Computed values

At the r2SCAN+rVV10 level, cubic zinc-blende ZnO with 4.17% of the cations substituted by Li and 4.17% by B (zero stress, one Zn44Li2B2O48 special quasirandom structure (SQS)) (remark: not checked against measurements) shows a cell parameter a of 4.486 Å.
According to r²SCAN, zinc blende AlN doped with 8.33% Fe on the cation sites (zero stress, one Al44Fe4N48 special quasirandom structure (SQS)) (remark: not checked against measurements) has a cell parameter a of 4.385 Å.
At the PBEsol level, layered hexagonal phase of GaN containing strontium at 16.7% and germanium at 16.7% of the cation sites, constrained to stay flat (zero stress, one Ga32Sr8Ge8N48 special quasirandom structure (SQS)) (remark: not checked against measurements) shows a cell parameter a of 3.469 Å and a c-axis lattice parameter of 4.829 Å.
At the LDA level, layered hexagonal phase of GaN containing zinc at 37.5% and molybdenum at 12.5% of the cation sites, constrained to stay flat (zero stress, one Ga24Zn18Mo6N48 special quasirandom structure (SQS)) (remark: not checked against measurements; an electronic state is unsure) shows a cell parameter a of 3.307 Å and a c-axis lattice parameter of 4.706 Å.
At the PBEsol level, cubic zinc-blende GaN with 12.5% of the cations substituted by Ca and 12.5% by Sn (zero stress, one Ga36Ca6Sn6N48 special quasirandom structure (SQS)) (remark: not checked against measurements) shows a cell parameter a of 4.641 Å.
At the LDA level, perovskite SrZrO3 with 1 Zr replaced by Sc and 1 O by F in a supercell of 8 formula units (zero-stress geometry in P1, lowest-energy atomic arrangement found, axes chosen so that apc ≤ bpc ≤ cpc) (remark: not checked against measurements) shows a lattice parameter along the a axis of 4.049 Å, a b-axis lattice constant of 4.052 Å, a c-axis lattice constant of 4.053 Å, a Vf.u. of 66.49 Å3, an avg. ∠M–X–M (X = anion linking MX₆ octahedra) of 154.1 deg and a max. cell-angle deviation from 90° of 0.6 deg.
According to LDA, layered hexagonal (held flat) ZnO with Na on 8.33% of the cation sites and Sc on 8.33% of the cation sites (stress-free, one quasi-random Zn40Na4Sc4O48 cell) (remark: not checked against measurements) has a cell parameter a of 3.420 Å and a c-axis lattice parameter of 4.406 Å.
At the r2SCAN+rVV10 level, zinc blende Al0.67Sc0.33N with As on 2.08% of the anion sites (stress-free, one quasi-random Al32Sc16N47As cell) (remark: not checked against measurements) shows a cell parameter a of 4.555 Å.